Simulation summary

[PBEsol] lone Cu adatom on the Cr-alloyed Ta(110) surface, with Cr in 25% of top-layer sites (remark: the added element's arrangement is assumed): distance to the nearest Ta atom (at the easiest hop's saddle) = 2.49 Å, height above the clean surface's outermost atom (at the easiest hop's saddle) = 2.01 Å, Bader charge (at the easiest hop's saddle) = -0.36 e, magnitude of its Hirshfeld spin moment (at the easiest hop's saddle) = 0.00 μB